Simulation summary

H-passivated Si(100)-(2×1), each dimer atom bonded to one H, reaction Si-H* + Cu(dmap)2 → Si-Cu(dmap)* + Hdmap (ligand exchange on a hydrogen-ended surface; dmap = 1-dimethylamino-2-propoxo), A = 1.18 nm² per surface cell; rev-vdW-DF2//r2SCAN+rVV10 (remark: not checked against measurements; a lower path may exist; the saddle may be that of another motion); overall kinetic barrier for reaction and desorption (largest cumulative climb between any state and a later one) 0.87 eV
B in-diffusion at Ru(10-15) (stepped surface), B coverage 1.0 × 10¹⁴ cm⁻², on-surface → subsurface (to 2.15 Å depth), lowest-energy site for each; RPBE on rescaled rev-vdW-DF2 geometries (remark: not checked against measurements; the highest saddle may be that of a move along the surface; the saddle leads to a state with a displaced host atom); overall classical barrier height (ZPE excluded) 1.65 eV